Computed values

CoFe in No. 38, biaxially strained by +1.2% in the (100) plane by PBEsol → net moment 2.1 μB/atom; vs measured: unstrained CoFe (Pm-3m): saturation moment per atom 2.42 μB (ordered alloy)